Calculated properties

Calculations on In4SbPBi2 in I-4 with DFT (PBEsol) yield a calculated bandgap of 0.0 eV.
Calculations on Zn₃MoO₆ (zinc molybdenum oxide) in R3 (+1% biaxial strain in the (0001) plane) with hybrid DFT (HSE06) yield a calculated bandgap of 3.3 eV.
With GW (G₀W₀@HSE06), we obtain for SiO₂ in P6₃22 (+2.25% shear strain between [11-20] and [1-100]) a calculated bandgap of 9.2 eV. As measured, unstrained SiO2 (amorphous) has a band gap of 9.1 eV.
Calculations on Cs₃InP₂ (cesium indium phosphide) in Ibam with DFT (PBEsol) yield a calculated bandgap of 0.7 eV.
Calculations on Fe₇Ga intermetallic in I4/mmm with OFR2 yield a calculated bandgap of 0.0 eV.
With DD-PBE0, we obtain for ordered Cs₀.₈K₀.₂F in I4 a calculated bandgap of 10.2 eV.
With M06-2X, we obtain for Gd₃CuO₆ (gadolinium copper oxide) in P1̄ a calculated bandgap of 5.0 eV.
With DFT (PBEsol), we obtain for Nb2CSi in Imm2 a calculated bandgap of 0.0 eV.